Calculated properties

Q: What does PET-OMAD-S (machine-learned potential) give for ScNbGe (P4/nmm) (remark: without LO-TO splitting)?
A: The highest phonon wavenumber at q = 0 (without LO–TO splitting) is 255 cm⁻¹.

Q: What does GAM give for the (110) surface of Al2CO (I-42d) (7.8 Å film)?
A: The surface energy σ is 1.63 J m⁻².

Task: estimate the r2SCAN+rVV10 result for a V_Cd⁰ center (site 2 of 2) in Mg2Cd2Zn3O7 (R3m) (42-atom supercell, referenced to the pure elements).
Answer: formation energy 5.13 eV

Q: What does HSE06 hybrid DFT give for a (11-20)-oriented AlB2-type gadolinium diboride surface (8.2 Å slab)?
A: The total magnetic moment per atom is 2.40 Bohr magnetons per atom.

Q: What does SevenNet-l3i5+D3(BJ) (machine-learned potential) give for a two-dimensional structure of In3GaSe3S (Pm) (2L)?
A: The energy of cleavage is 0.28 J m⁻².

Q: What does r2SCAN meta-GGA give for a neutral Pt vacancy (4-fold site) in La3Pt4Ge2Si2 (Immm) (33-atom cell)?
A: The average outward relaxation of the first-neighbor shell around the defect is 0.028 angstrom and the largest atomic shift in the host crystal is 0.174 angstrom.

Task: estimate the r2SCAN meta-GGA result for an O_i⁰ center in cubic potassium tantalum oxide (40-atom supercell, referenced to the pure elements).
Answer: formation energy 2.08 eV

Q: What does MS1 give for a two-dimensional structure of NaCN4H3O (Pmma) (1-layer)?
A: The valence band maximum below the vacuum level is 6.55 eV.

Q: What does HSE06 hybrid DFT give for a Cl_O center (4-fold site) in Mg2BiAsO6 (Cmcm) (1 out of 24) (remark: doubtful)?
A: The cell spin magnetic moment is 0.250 μ_B and the largest local spin magnetic moment μ_spin is 0.051 μ_B.

Q: What does r2SCAN meta-GGA give for a Zr_Ir⁰ center in ZrNbMoIr (F-43m) (supercell size: 32 atoms)?
A: The density of states within about 0.4 eV of the Fermi energy is 0.469 states/eV per atom.

Task: estimate the HSEsol result for a neutral Mg vacancy (next to 1 La, 6 Mg and 3 Rh) in Mg9LaRh3 (P-1) (26-atom cell).
Answer: density of states within about 0.4 eV of the Fermi energy 0.422 states/eV per atom

Task: estimate the r2SCAN meta-GGA result for a Lu_Nb center (6-fold site) in Nb3B2 (P4/mbm) (16.7% Lu doping).
Answer: a-axis length 6.301 angstrom, unit-cell parameter c 3.331 angstrom, avg. dopant–NN distance (6 neighbors) 2.577 angstrom and change in cell volume per atom 4.172 %

Q: What does TM give for an Au_Pt center (site 2 of 5) in Pt12GaSn3 (P4/mmm) (1 out of 24)?
A: The density of states within about 0.4 eV of the Fermi energy is 0.346 states/eV per atom.

Q: What does r2SCAN meta-GGA give for Mg3La4Ge (P4/mmm)?
A: The density of states within about 0.2 eV of the Fermi energy is 0.939 states/eV per atom.

Q: What does r2SCAN meta-GGA give for La2ZnCrO6 (R-3) (remark: doubtful: the run may have ended in a false, metastable or unconverged electronic or spin state)?
A: The calculated widest band gap in the vicinity of the Fermi level is 2.267 eV and the calculated ε(lowest unoccupied) − ε(highest occupied) is 0.000 eV.

Q: What does r2SCAN meta-GGA give for LuSc3H4O4Se4 (Cm)?
A: The calculated band gap is 1.82 eV.

Q: What does GGA-PBEsol give for a Cd_Ag center (12-fold site) in Ag3Cu4 (I4/mmm) (1 out of 15)?
A: The substitution energy E_sub is -0.27 eV.

Q: What does rSCAN give for a Rh_Pb center in beta-lead(IV) oxide (P4_2/mnm) (1 out of 8)?
A: The largest local spin magnetic moment μ_spin is 0.694 μ_B.

Task: estimate the HSE06 hybrid DFT result for a neutral H interstitial in Ca4Al3Si (Pmm2) (32-atom cell).
Answer: density of states within about 0.4 eV of the Fermi energy 0.411 states/eV per atom

Q: What does rVV10 give for a V_S⁰ center (next to 2 Mo and 1 Zr) in Zr2WMoS8 (Pmm2) (24-atom supercell, referenced to the pure elements)?
A: The formation energy is 2.31 eV.

Task: estimate the SevenNet-l3i5+D3(BJ) (machine-learned potential) result for Ga substituting for Cd in chalcopyrite CdSnP2 (I-42d) (1 in 8).
Answer: substitution energy E_sub -0.51 eV

Q: What does DFT-LDA give for Pt3Ni2Au (P4/mmm) (remark: doubtful: it includes the strain energy of another functional's geometry)?
A: The E_f is 0.00 eV/atom.

Q: What does HSE06 hybrid DFT give for the (001) surface of Ca2MgO3 (Immm) (14.6 Å film)?
A: The calculated band gap is 3.11 eV.

Task: estimate the DFT-LDA result for a V_Hg⁰ center (site 1 of 2) in CdHg2Zn2Te5 (Cm) (30-atom supercell, referenced to the pure elements) (remark: doubtful: it includes the strain energy of another functional's geometry).
Answer: formation energy 1.51 eV